Computed values

MgGeH6 [R-3, rhombohedral] | HSE06 (remark: doubtful: it includes the strain energy of another functional's geometry) | ΔE_f 0.20 eV per atom
K2CaSnSe4 [P2/m] | r2SCAN (remark: doubtful: the gap is so narrow that the bands may be inverted) | direction-averaged hole mass m_h (harmonic mean) 0.390 m_e
InHgSbSe [R3m, rhombohedral] | PBEsol | lowest q = 0 optical phonon frequency ν_opt (minus sign if imaginary) 24.63 cm⁻¹
Ca2CdO3 [P-3m1] | SevenNet-0+D3(BJ) (machine-learned potential) | ΔE_f -2.48 eV per atom
Al3WTi2 [Cmmm, orthorhombic] | PET-OMat-S (machine-learned potential) | average volume per atom 15.9 Å³ per atom
WMo2S2Se2Te2 [P3m1], -3% biaxial strain in the (0001) plane, other dimensions held | r2SCAN+D3(BJ) | mean NN distance 2.532 angstrom | shortest center-to-vertex distance in the Te coordination polyhedron 2.674 angstrom | d_max from Te to its first coordination shell 2.674 angstrom
Au3In2 [Fddd] | r2SCAN-L | average volume per atom 21.9 Å³ per atom
chalcopyrite AlCuS2, +1% equibiaxial strain in (001) | HSE06 | strain perpendicular to the (001) plane -1.206 %
Ti2RuO6 [P312, trigonal] | TPSS | magnetic moment 0.22 μB per atom
Co2Y2LaB2O3 [I4/mmm, tetragonal] | r2SCAN | ΔE_f -1.93 eV per atom
BaNa2SiSe4 [I-42m, tetragonal] | SG4 | ΔE_f -1.13 eV per atom
AlP [F-43m, cubic], at the lattice parameters of AlAs | PBEsol | relative permittivity ε_r (electronic contribution, averaged over directions) 8.614 | zero-frequency electronic refractive index (directional average) 2.935 | birefringence (n_e − n_o) 0.000; vs experiment: unstrained AlP (zinc-blende, F-43m): electronic permittivity 7.5; unstrained AlP (zincblende, F-43m): refractive index 2.85 (approximate, visible range)
Ni2PtCo3 [P2/m, monoclinic], uniaxial strain ∥ [010]: +1.5% | PBEsol | length of lattice vector a 4.352 angstrom | cell parameter along the b axis 2.582 angstrom | cell length c 6.107 angstrom | density 11.84 g cm⁻³ | mean NN distance 2.446 angstrom | shortest center-to-vertex distance in the Co coordination polyhedron 2.399 angstrom
BiS2 [C2/m, monoclinic] | r2SCAN+D3(BJ) | electron effective mass 0.44 m_e
BiSrK [P4/nmm, tetragonal] | PET-OMAD-S+D3(BJ) (machine-learned potential) | ΔE_f -0.67 eV per atom
rhombohedral Bi2Se3 [R-3m, rhombohedral], uniaxial strain ∥ [11-20]: +0.5% | rev-vdW-DF2 | calculated bandgap 0.16 eV; vs experiment: unstrained Bi2Se3 (tetradymite type, R-3m): band gap 0.28 eV